crystal & symmetry & case & method & remark & result \\
\hline
OH-terminated amorphous Al$_{2}$O$_{3}$ (7.2 OH nm⁻²) & - & methoxytrimethylsilane adsorbed, 1.11 nm² cell & transition-state theory on optB88-vdW//r2SCAN+rVV10 & not checked against measurements; one patch of a glass that a learned potential made; the slab has a lower form & Arrhenius E$_{a}$ for molecular desorption at 250 °C 1.13 eV; common logarithm of k$_{des}$ in s⁻¹ for the molecularly adsorbed species leaving intact at 150 °C 5.4; common logarithm of k$_{des}$ in s⁻¹ for the molecularly adsorbed species leaving intact at 250 °C 8.0; common logarithm of k$_{des}$ in s⁻¹ for the molecularly adsorbed species leaving intact at 350 °C 9.8; common logarithm of k$_{des}$ in s⁻¹ for the molecularly adsorbed species leaving intact at 450 °C 11.0 \\
an isolated pair of neutral Ca and Ni atoms & - & lowest electronic state found, relative to the separate atoms & scalar-relativistic Hartree-Fock & not checked against measurements & V(r = 0.2 Å) 10468.6 eV; V(r = 0.25 Å) 6442.3 eV; V(r = 0.3 Å) 4130.2 eV; V(r = 0.35 Å) 2775.9 eV; V(r = 0.4 Å) 1954.3 eV; V(r = 0.45 Å) 1428.7 eV \\
NF$_{3}$ adsorbed on Si(100)-(2×1) with one NH$_{2}$ and one H per dimer, all NH$_{2}$ on the same side of the row & - & coverage 0.85 per nm², reacted: split into N (on Si) and 3 × F (on Si), 3 F-N bonds opened & RPBE-D3//r2SCAN+rVV10 & not checked against measurements; other products may be lower & energy of reactive adsorption from the gas phase, negative for exothermic adsorption -9.74 eV \\
asymmetric 21.8° grain boundary (1 -5 3)/(1 -17 5) (Σ21) in fcc Cu & - & - & r2SCAN meta-GGA & - & largest Voronoi-vertex distance to the nearest nucleus 1.93 Å \\
gas-phase dissociative ionization e⁻ + MoOCl(OtBu) → MoCl(OtBu) + O⁺ + 2 e⁻ & - & - & PBE0-D3(BJ)//ωB97X-D3(BJ) & not checked against measurements & 0 K thermochemical threshold energy 20.35 eV \\
Mo(110) (clean surface) & - & inhibitor layer of hexafluoroacetylacetone (enol) (bound by Hhfac → C5HO2F6* + ½ H2), 1.54 nm² cell & optB88-vdW//r2SCAN+rVV10 & r2SCAN+rVV10 missed its lab check on layers' densities and losses & full-layer coverage, until sites run out or further molecules gain over 2.0 eV less than the first 2.6 molecules per nm² \\
bare TiSi$_{2}$ (C54) (001) & - & reaction HfCp(NMe2)3 → Hf(NMe2)3* + C5H5* (HfCp(NMe2)3 = (cyclopentadienyl)tris(dimethylamido)hafnium), 1.57 nm² cell & r2SCAN+rVV10 & this method missed its lab check on barriers; a higher saddle may lie on the way; the slab has a lower form & TS energy relative to separated reactants -1.81 eV \\
OH-terminated amorphous SiO$_{2}$ (4.1 OH nm⁻²) & - & full inhibitor layer of 1,3-dimethylimidazol-2-ylidene (bound by IMe + H* → C5H9N2*), 1.45 nm² cell, 0.7 molecules per nm² & r2SCAN+rVV10 & one more molecule would fit; one patch of a glass that a learned potential made; the slab has a lower form & HOMO level of the slab relative to vacuum -6.53 eV; conduction band minimum of the slab relative to vacuum -1.88 eV \\
on Ir(111), the step Ir(cyclo-C(CHCH$_{3}$)CHCHCHCH)(a) → Ir(a) + cyclo-C(CHCH$_{3}$)CHCHCHCH(a) & - & - & r2SCAN+rVV10//rev-vdW-DF2 & the same calculation in rev-vdW-DF2 missed its lab check & activation energy from the adsorbed reactant 1.29 eV \\
an adatom of Se on free-standing monolayer InSe & - & - & r2SCAN+rVV10 & the same atoms are lower as another defect; not checked against measurements & binding energy of the free neutral atom to the sheet (positive if bound) 1.32 eV \\
Ni substituting for Si at the coincidence interface of Pnma NiSi(010) with two sheets of graphene & - & substituting for Si 1.6 Å from the interface plane, one antisite atom per 1.13 nm², matched at 4:21 surface cells, rotated by 12.6°, graphene strained by 2.4% and 1% & r2SCAN+rVV10 & not checked against measurements; an idealized interface, with no sites tried inside the graphene & segregation energy relative to a substitutional site in bulk NiSi (negative = favorable segregation) -1.05 eV \\
Al(CH$_{3}$)$_{2}$Cl + Si$_{2}$H$_{6}$ → AlH(CH$_{3}$)$_{2}$ + SiH$_{3}$SiH$_{2}$Cl ligand-exchange transition state in the gas phase & - & singlet path & ωB97X-D3(BJ) & - & magnitude of ν$_{imag}$ 215 cm-1; length of the additional Al-Si bond between the two reactants 2.93 Å; Mayer bond order for the additional inter-reactant Al-Si bond 0.15; q$_{Hirshfeld}$ (first reactant fragment) 0.04 e \\
wurtzite GaN & P63mc & vacancy of N, net spin 1 μB at charge +2 and 0 μB at charge +1 & HSE06 hybrid DFT & one charge is never the lowest (negative U); such barriers missed their lab check, and real ones can be far lower & Marcus activation energy for electron capture by the defect in charge state +2 1.09 eV; classical hole trapping barrier from configuration-coordinate potential energy curves, defect charge +1 before capture 0.06 eV; Marcus barrier for hole capture in charge state +1 0.06 eV \\
amorphous 1:1:2 indium-gallium-zinc oxide & - & Zn atom (bonded to 5 O; 3.52 Å from the defect) at interstitial H (charge -1; as H on metal; nearest metals Zn at 1.7 Å, In at 2.1 Å, Zn at 2.3 Å, Ga at 2.6 Å and In at 3.2 Å) & r2SCAN meta-GGA & such values missed their lab check; a learned potential made the glass; usually not the lowest form at this charge & ⁶⁷Zn quadrupolar coupling constant C_Q 32.1 MHz; η$_{Q}$ 0.66 \\
Mg-doped rutile TiO$_{2}$ with 1 Mg replacing Ti and 1 O vacancy per 8 formula units & - & lowest arrangement found, (110) film at +2% biaxial strain, space group P1, the ideal rutile cell's axes a ≤ b, single domain at 0 K and fixed strain & r2SCAN+rVV10 with PBEsol's Born charges and ε∞ & this method missed its lab check; for one orientation of the dopants; the cell is polar, so this may be a frozen ferroelectric's response; undoped rutile TiO2 comes out much too soft & smallest principal component of the static permittivity tensor 47.7; middle eigenvalue of ε$_{static}$ 61.2; max. principal static k-value 215 \\
amorphous 1:1:4 indium-gallium-zinc oxide & - & O atom (neighbours Zn at 1.99 Å (which has 4 O), Zn at 2.16 Å (5 O), In at 2.21 Å (5 O), In at 2.22 Å (6 O); 2.57 Å from the defect) with the most spin in its sphere at interstitial H (charge 0; as H on metal; nearest metals Zn at 1.7 Å, Zn at 1.7 Å, Zn at 3.3 Å, Ga at 3.4 Å and In at 3.5 Å) & r2SCAN meta-GGA & a learned potential made the glass; the structure isn't a minimum in HSE06; this form is never the stable one in HSE06 & isotropic component of the ¹⁷O hyperfine tensor -25.0 MHz; ¹⁷O hyperfine tensor eigenvalue closest to zero 4.0 MHz; principal value of A(¹⁷O) with the second-largest magnitude 5.0 MHz; principal ¹⁷O HFCC (largest in magnitude) -84.0 MHz \\